Calculated properties

Calculations on the rubidium platinum hydride Rb2PtH4 (space group P42/mnm, no. 136) with DFT (r2SCAN) yield an energy of the self-trapped hole level above the valence band maximum of 2.21 eV and a stabilisation energy of the self-trapped hole relative to the delocalised hole of 0.78 eV.
Calculations on ReRuP (space group Pnma) with DFT (r2SCAN) yield a V/N of 13.2 A^3/atom.
With r2SCAN+rVV10, we obtain for the bismuth cadmium oxide Bi2CdO4 (space group P21/c, no. 14) a bulk modulus of 40 GPa.
With DFT (r2SCAN), we obtain for intermetallic Cu3ZnAl2 (space group P-3m1, no. 164) an E_form of -0.18 eV/atom.